Calculated properties

| Compound | Symmetry | Method | Interband ε2 (0.5 eV) | Interband ε2 (0.75 eV) | Interband ε2 (1 eV) | Interband ε2 (1.25 eV) | Interband ε2 (1.5 eV) | Interband ε2 (2 eV) |
|---|---|---|---|---|---|---|---|---|
| Mg3Pd2Ga3 | Cmcm | DFT (r2SCAN) | 107 | 63 | 42 | 31 | 21 | 12 |